Calculated properties

HSE predicts that Co$_8$FeRu$_5$Ni$_2$ in I$\bar{4}$2m, tetragonal (remark: doubtful: it includes the strain energy of another functional's geometry) has a ΔH$_{mix}$ relative to Co$_4$Fe$_3$Ni (P$\bar{4}$m2) and Co$_4$Ru$_3$Ni (P$\bar{4}$m2) of 22.20 meV/atom.